RPBE//r²SCAN+rVV10 gives the reaction MoF6 → MoF4* + F* + F* (in which further bonds part too) on bare Mo(110) surface (surface cell area 1.12 nm²) (remark: r2SCAN+rVV10 missed its lab check on barriers) an activation energy from the adsorbed state of 0.05 eV and an ETS − E(separated reactants) of -1.36 eV.
BEEF-vdW on rescaled rev-vdW-DF2 geometries predicts that Cl in place of one Al atom in the top plane of the Al/Ru-terminated RuAl(110) surface (Cl relaxes off the site) (remark: the same calculation in rev-vdW-DF2 missed its lab check on pure metals) has a substitution energy of Cl for Al (Cl referenced to gas-phase HCl minus ½ H2, Al to solid Al) of 1.50 eV and a segregation energy relative to the equivalent site 4.2 Å below the surface (negative if this site is favored) of -3.65 eV.